DFT results

Q: What does r²SCAN+rVV10 give for a surface Hf atom (bonded to 5 O and F, and to O of the adsorbate; 3.3 Å below the adsorbate-free surface's top heavy atom) beside intact adsorbed hexafluoroacetylacetone (enol) on a-HfO<sub>2</sub> with F coverage of 6.7 nm⁻² (adsorbed at an areal density of 0.84/nm²) (remark: one small patch, and a learned potential made the glass; the surface is metastable, as it has a lower form; a bond of the surface opens)?
A: The shortest Hf–O bond length is 1.98 Å, the longest Hf–O bond length is 2.75 Å, the interatomic distance between bonded Hf and F atoms is 2.14 Å and the Hf(surface)-O(adsorbate) bond distance is 2.07 Å.